First-principles data

HSE gives Mo$_\text{B}$ in zincblende BAs (charge state -1) (remark: from a small supercell, whose images affect the defect strongly) a distance between Mo and its 4 nearest As neighbours of 2.31 Å and a harmonic molybdenum–arsenic stretch constant for the 4 closest arsenic atoms of 17.8 eV/Å².